{"compound": "InGaAlN3", "space_group": "Imm2", "method": "PBE", "formation energy [eV/atom]": -0.56}
{"compound": "ZrSi3O8", "space_group": "P2/m", "method": "MACE-MPA-0 (machine-learned potential)", "formation energy [eV/atom]": -2.83}
{"compound": "Ge2VSbTe5", "space_group": "P3m1", "method": "SCAN", "remark": "doubtful: it includes the strain energy of another functional's geometry", "formation energy [eV/atom]": -0.14}
{"compound": "MnCoS2", "space_group": "R-3m", "method": "PET-OMat-S (machine-learned potential)", "formation energy [eV/atom]": -0.35}
{"compound": "In3Al2P5", "space_group": "R3m", "method": "PBE+D3(BJ)", "remark": "doubtful: it includes the strain energy of another functional's geometry", "formation energy [eV/atom]": -0.30}
{"compound": "GeSn2N4", "space_group": "Pm", "method": "PET-OMAD-S (machine-learned potential)", "formation energy [eV/atom]": 0.11}
{"compound": "SiTa", "space_group": "I-4m2", "method": "PBEsol", "formation energy [eV/atom]": 0.10}
{"compound": "Ga8PAs6Sb", "space_group": "Pmm2", "method": "PET-OMAD-S (machine-learned potential)", "formation energy [eV/atom]": -0.29}
{"compound": "HfC", "space_group": "R3m", "experiment": "HfC (NaCl type, Fm-3m): formation enthalpy -219 kJ/mol", "method": "PET-MAD-S 1.6 (machine-learned potential)", "formation energy [eV/atom]": -0.53}
{"compound": "Nb4Te3", "space_group": "R-3m", "method": "LDA", "formation energy [eV/atom]": 0.05}
{"compound": "CoPd", "space_group": "P-6m2", "method": "PBE", "formation energy [eV/atom]": 0.10}
{"compound": "CuGaCl4", "space_group": "P2/m", "method": "PBE+D3(BJ)", "formation energy [eV/atom]": -0.88}